YZr2Rh intermetallic (P4mm) was studied in HISS+SOC (remark: doubtful: it relaxed to a cell whose proportions differ from the given one's by over 8%), where its volume equals 22.8 Å³/atom.
magnesium beryllium zinc telluride (MgBeZn2Te4) (R3m) was studied in LDA+U, where its volume equals 26.6 Å³/atom.
CsKCdO2 (C2/m) was studied in MACE-MPA-0 (machine-learned potential), where its volume equals 24.7 Å³/atom.
Within DFT-PBEsol, LuGa3Al2 (P-3m1) is found to have a volume of 17.6 Å³/atom.